First-principles data

outward diffusion of F at the Al-terminated Al3Ti(110) surface (the most weakly bound atom of an adsorbed layer of 5.7 F atoms/nm² (4 per cell), with the others left on the surface, from its most stable site 2.15 to 5 Å deep to that up to 2.15 Å deep) was studied in BEEF-vdW on rescaled rev-vdW-DF2 geometries (remark: not checked against measurements; not the effective barrier, as the route passes a lower minimum that would trap the atom), where its energy of the saddle point relative to the starting site, without zero-point energy equals 0.06 eV.
inward nitrogen diffusion at RuAl(100) (Al-terminated) (9.8 at./nm² of adsorbed N (7 per simulation cell), weakest-bound atom migrating from the shallower (≤ 2.15 Å) to the deeper (2.15–4.3 Å) subsurface region, most stable site in each, others as surface spectators) was studied in BEEF-vdW on rescaled rev-vdW-DF2 geometries (remark: not checked against measurements; the saddle leads to a state with another adatom moved; not the effective barrier, as the route passes a lower minimum that would trap the atom), where its energy of the saddle point relative to the starting site, without zero-point energy equals 1.72 eV.
Within r²SCAN+rVV10 on rescaled rev-vdW-DF2 geometries, inward diffusion of Cl at the Si-terminated C49-TiSi2(021) surface (axes a < c < b, 1.2 Cl atoms/nm², from its most stable site up to 2.37 Å deep to that 2.37 to 4.73 Å deep) (remark: not checked against measurements; the real surface would probably be partly covered by its own adatoms; metastable, as a structure with a displaced host atom lies over 1 eV lower; the saddle leads to a state with a displaced host atom; not the effective barrier, as the route passes a lower minimum that would trap the atom) is found to have an energy of the saddle point relative to the starting site, without zero-point energy of 1.96 eV.
O migration (outward) at TaSi2(10-12) (Si termination) (most weakly bound atom of a 9.8 atoms/nm² O adlayer (10 per cell), the rest remaining adsorbed, from its most stable site at a depth of 2.15–4.3 Å to its most stable subsurface site within 2.15 Å of the surface) was studied in r²SCAN+rVV10 on rescaled rev-vdW-DF2 geometries (remark: not checked against measurements; the saddle leads to a state with a displaced host atom; not the effective barrier, as the route passes a lower minimum that would trap the atom), where its energy of the saddle point relative to the starting site, without zero-point energy equals 0.81 eV.
Within r²SCAN+rVV10 on rescaled rev-vdW-DF2 geometries, O migration (outward) at CoSi2(111) (Si termination) (most weakly bound atom of a 10.1 atoms/nm² O adlayer (5 per cell), the rest remaining adsorbed, from its most stable site at a depth of 2.58–5.16 Å to its most stable subsurface site within 2.58 Å of the surface) (remark: not checked against measurements; the thin clean slab is slightly more stable with its upper planes slid; the layer reconstructs the surface, and other reconstructions may be lower; metastable, as a structure with a displaced host atom lies lower; the saddle leads to a state with a displaced host atom; not the effective barrier, as the route passes a lower minimum that would trap the atom) is found to have an energy of the saddle point relative to the starting site, without zero-point energy of 0.46 eV.
Within rev-vdW-DF2, outward diffusion of O at the Si-terminated Mo3Si(110) surface (the most weakly bound atom of an adsorbed layer of 4.4 O atoms/nm² (3 per cell), with the others left on the surface, from its most stable site 2.15 to 4.3 Å deep to that up to 2.15 Å deep) (remark: not checked against measurements; not the effective barrier, as the route passes a lower minimum that would trap the atom) is found to have an energy of the saddle point relative to the starting site, without zero-point energy of 0.45 eV.
inward diffusion of H at the N-terminated ε-TaN(10-11) surface (1.2 H atoms/nm², from its most stable site up to 2.15 Å deep to that 2.15 to 4.3 Å deep) was studied in r²SCAN+rVV10 on rescaled rev-vdW-DF2 geometries (remark: not checked against measurements; the saddle leads to a state with a displaced host atom; not the effective barrier, as the route passes a lower minimum that would trap the atom), where its energy of the saddle point relative to the starting site, without zero-point energy equals 1.41 eV.
inward migration of oxygen at the Al/Ir-terminated (110) surface of IrAl (9.8 at./nm² of adsorbed O (5 per simulation cell), weakest-bound atom migrating from the shallower (≤ 2.15 Å) to the deeper (2.15–4.3 Å) subsurface region, most stable site in each, others as surface spectators) was studied in r²SCAN+rVV10 on rescaled rev-vdW-DF2 geometries (remark: not checked against measurements; the saddle leads to a state with a displaced host atom; not the effective barrier, as the route passes a lower minimum that would trap the atom), where its energy of the saddle point relative to the starting site, without zero-point energy equals 2.63 eV.
Within RPBE on rescaled rev-vdW-DF2 geometries, P migration (outward) at PtSi(011) (Si termination) (b < a < c, P coverage 1.3 nm⁻², from the lowest-energy site at 2.37–4.73 Å depth to that at ≤ 2.37 Å) (remark: not checked against measurements; metastable, as a structure with a displaced host atom lies lower; the saddle leads to a state with a displaced host atom; not the effective barrier, as the route passes a lower minimum that would trap the atom) is found to have an energy of the saddle point relative to the starting site, without zero-point energy of 1.06 eV.
P penetration into γ-TiAl through its Al-terminated (110) surface (indices of the four-atom cell, 1.5 P atoms/nm², from its most stable site up to 2.15 Å deep to that 2.15 to 5 Å deep) was studied in rev-vdW-DF2 (remark: not checked against measurements; a whole plane shifted sideways, so it may depend on the slab's size; not the effective barrier, as the route passes a lower minimum that would trap the atom), where its energy of the saddle point relative to the starting site, without zero-point energy equals 2.18 eV.
Within rev-vdW-DF2, outward hopping of atomic chlorine at Si-terminated tetragonal WSi2(112) (θ = 1.2 Cl atoms nm⁻², segregation from the preferred site 2.15–4.3 Å deep to the preferred surface site) (remark: not checked against measurements; metastable, as a structure with a displaced host atom lies lower; the saddle leads to a state with a displaced host atom; not the effective barrier, as the route passes a lower minimum that would trap the atom) is found to have an energy of the saddle point relative to the starting site, without zero-point energy of 0.15 eV.
Within r²SCAN+rVV10 on rescaled rev-vdW-DF2 geometries, outdiffusion of atomic nitrogen at the aluminum/rhodium-terminated RhAl(110) surface (most weakly bound atom of a 5.3 atoms/nm² N adlayer (4 per cell), the rest remaining adsorbed, from its most stable site at a depth of 2.15–4.3 Å to its most stable subsurface site within 2.15 Å of the surface) (remark: not checked against measurements; not the effective barrier, as the route passes a lower minimum that would trap the atom) is found to have an energy of the saddle point relative to the starting site, without zero-point energy of 0.80 eV.
Within r²SCAN+rVV10 on rescaled rev-vdW-DF2 geometries, outdiffusion of atomic fluorine at the silicon/titanium-terminated TiSi(210) surface (axes b < c < a, the most weakly bound atom of an adsorbed layer of 10.3 F atoms/nm² (10 per cell), with the others left on the surface, from its most stable site up to 2.15 Å deep to that on the surface) (remark: not checked against measurements; metastable, as a structure with a displaced host atom lies over 1 eV lower; not the effective barrier, as the route passes a lower minimum that would trap the atom) is found to have an energy of the saddle point relative to the starting site, without zero-point energy of 0.10 eV.
inward migration of carbon at the Ni/Si-terminated (111) surface of NiSi (axis order b < a < c, 1.3 nm⁻² of C, most stable site (depth ≤ 2.15 Å) to most stable site (depth 2.15–4.3 Å)) was studied in BEEF-vdW on rescaled rev-vdW-DF2 geometries (remark: not checked against measurements; a host atom moved far off its site; not the effective barrier, as the route passes a lower minimum that would trap the atom), where its energy of the saddle point relative to the starting site, without zero-point energy equals 1.24 eV.
Within BEEF-vdW on rescaled rev-vdW-DF2 geometries, oxygen diffusion from below toward the θ-CuAl2(001) surface with Al termination (most weakly bound atom of a 9.6 atoms/nm² O adlayer (7 per cell), the rest remaining adsorbed, from its most stable site at a depth of 2.15–5 Å to its most stable subsurface site within 2.15 Å of the surface) (remark: not checked against measurements; the layer reconstructs the surface, and other reconstructions may be lower; a whole plane shifted sideways, so it may depend on the slab's size; a lower minimum on the inner side makes the barrier from there higher; not the effective barrier, as the route passes a lower minimum that would trap the atom) is found to have an energy of the saddle point relative to the starting site, without zero-point energy of 0.56 eV.
Within rev-vdW-DF2, inward fluorine diffusion at NiSi2(111) (Si-terminated) (9.8 at./nm² of adsorbed F (5 per simulation cell), weakest-bound atom migrating from the shallower (≤ 2.58 Å) to the deeper (2.58–5.16 Å) subsurface region, most stable site in each, others as surface spectators) (remark: not checked against measurements; a whole plane shifted sideways, so it may depend on the slab's size; not the effective barrier, as the route passes a lower minimum that would trap the atom) is found to have an energy of the saddle point relative to the starting site, without zero-point energy of 1.68 eV.
Within rev-vdW-DF2, inward migration of oxygen at the Al/Co-terminated (110) surface of CoAl (4.4 at./nm² of adsorbed O (3 per simulation cell), weakest-bound atom migrating from the shallower (≤ 2.15 Å) to the deeper (2.15–4.3 Å) subsurface region, most stable site in each, others as surface spectators) (remark: not checked against measurements; not the effective barrier, as the route passes a lower minimum that would trap the atom) is found to have an energy of the saddle point relative to the starting site, without zero-point energy of 1.42 eV.
subsurface S migration toward the (100) surface of W (θ = 1.2 S atoms nm⁻², segregation from the preferred site 2.15–4.3 Å deep to the preferred surface site) was studied in r²SCAN+rVV10 on rescaled rev-vdW-DF2 geometries (remark: not checked against measurements; a host atom moved far off its site; the saddle leads to a state with a displaced host atom; not the effective barrier, as the route passes a lower minimum that would trap the atom), where its energy of the saddle point relative to the starting site, without zero-point energy equals 0.62 eV.